{"compound": "Sr7YbCu16Si8Se32", "space_group": "C2", "method": "r2SCAN meta-GGA", "net magnetization [μB per atom]": 0.00}
{"compound": "lithium thioantimonate (Li₃SbS₄)", "space_group": "Pmn2₁", "method": "r2SCAN meta-GGA", "calculated bandgap energy [eV]": 2.64}
{"compound": "Ir₃Te₈ (iridium telluride)", "space_group": "R3̄", "system": "(112̄0) facet", "method": "r2SCAN+rVV10", "E_surf [J m⁻²]": 0.85}
{"compound": "D03 trimanganese silicide", "method": "r2SCAN meta-GGA", "Wulff shape elongation": 1, "equilibrium crystal shape (ECS) flatness": 1}
{"compound": "KCdAs (potassium cadmium arsenide)", "space_group": "P4/nmm", "method": "r2SCAN meta-GGA", "formation energy [eV per atom]": -0.56}
{"compound": "TiSn24Ge7O40", "space_group": "P1", "method": "r2SCANh", "volume [Å³ per atom]": 16.5}
{"compound": "Mo₈CdEu₄Cs₃O₃₂", "space_group": "P1", "method": "r2SCAN meta-GGA", "volumetric mass density [g/cm3]": 5.09, "decomposition energy ΔEd (compound minus competing phases) [meV per atom]": 8, "cohesion energy [eV per atom]": 5.53, "electronic density of states at the Fermi level N(EF) [per eV per atom]": 0.33}
{"compound": "CaAl2O4", "space_group": "P21/m", "method": "r2SCAN+rVV10", "formation energy [eV per atom]": -3.38, "lab value": "CaAl2O4 (amorphous): formation enthalpy -550 kcal/mol"}